Calculations on the reaction Ru(EtCp)2 → C14H17Ru* + H* (by C-H scission; Ru(EtCp)2 = bis(ethylcyclopentadienyl)ruthenium) at a full inhibitor layer of diethyl sulfide (bound by Et2S → C2H5S* + C2H5*; 2.5 per nm²), less one molecule per cell, on bare Ru(0001) (1.57 nm² cell) with r2SCAN+rVV10 (remark: not checked against measurements; the inhibitors move aside, over an unknown barrier) yield a reaction energy before product desorption, relative to the separated reactants of -0.90 eV.
With RPBE//rev-vdW-DF2, we obtain for C$_{2}$H$_{2}$(ads) → CHC(ads) + H(ads) on the Mo(321) surface (remark: not checked against measurements) a ΔE$_{rxn}$ (species adsorbed separately) of -0.19 eV.